Simulation summary

| Crystal | Symmetry | Method | Result |
|---|---|---|---|
| C22H24N2O6 | P-1 | r2SCAN+rVV10 | elastic constant C44 6.4 GPa; elastic constant C55 5.5 GPa; elastic constant C66 6.5 GPa; elastic constant C14 -0.4 GPa; elastic constant C15 0.2 GPa; elastic constant C16 -3.3 GPa |
| Ca3EuTi4O12 | Pm, monoclinic | r²SCAN | density of electronic states at εF 0.14 per eV per atom |
| AgSn2GeTe4 | P2/m, monoclinic | r2SCAN+rVV10 | free-carrier plasma frequency 3.40 eV; rms Fermi velocity ⟨v_F²⟩^(1/2) 6.99 ×10⁵ m/s; ρ0λ product 31.4 ×10⁻¹⁶ Ω m²; lowest plasma frequency ωp 3.10 eV; maximum plasma frequency 3.88 eV; figure of merit ρλ along the optimal transport axis 25.1 ×10⁻¹⁶ Ω m² |
| C10H10N8 | P2_1/c, monoclinic | r2SCAN+rVV10 | bulk modulus B 17 GPa |
| CrZnAl2 | P4/mmm | r²SCAN | nearest-neighbour Cr–Al distance 2.72 Å; nearest-neighbour Zn–Al distance 2.72 Å |
| Rb3CaMn2Br9 | P-3m1 | HSE | computed minimum direct energy gap 4.94 eV |
| Mo2Rh3Pt3 | P-6m2, hexagonal | r²SCAN | mean Bader basin volume V_Bader of Mo 12.4 Å3; mean Bader basin volume V_Bader of Rh 14.5 Å3; mean Bader basin volume V_Bader of Pt 16.2 Å3 |
| Ti2NbZn | I4/mmm | r²SCAN | formation energy per atom -0.1 eV per atom |
| Tl6MgI2Br6 | Fm-3m, cubic | r2SCAN+rVV10 | electron DOS effective mass 1.4 mₑ; NC (300 K) 4e+19 cm^-3; gap to the next-higher conduction band 0.00 eV; mh* 0.55 mₑ; mh* (DOS) 1.8 mₑ; valence-band effective DOS at 300 K 6.2e+19 cm^-3 |
| ordered Ba0.375Sr0.375Ca0.25 | Pmmm, orthorhombic | r²SCAN | formation energy per atom 0.0 eV per atom |
| BiGaAlSe4 | P4/nnc, tetragonal | HSE | computed band gap 2.9 eV |
| Mg10AuBi4 | I4/m | r2SCAN+rVV10 | shear modulus μ 6.7 GPa; elastic modulus 19.0 GPa; Poisson coefficient 0.42; density 5.29 g/cm3; bulk modulus (K) 40.3 GPa; elastic anisotropy index Aᵁ 1.5 |